First-principles data

Formula, Case, Theory, Remark, "Optical effective mass along the c axis (undoped host, rigid bands, same electron concentration) [m_e]", in-plane (⊥ c) electron optical mass for the rigid-band host at equal carrier concentration [m_e]
R3m-phase InGaZnO4 doped on the Zn site at Sc/(Sc + Zn) = 25 at.% (3.1×10²¹ Sc atoms/cm³), "crystal with Ga and Zn in separate layers, periodic array of neutral dopants, at the undoped r2SCAN lattice, no spin-orbit coupling", LAK on r2SCAN geometries, the same calculation in HSE06 missed its lab check, 0.960, 0.555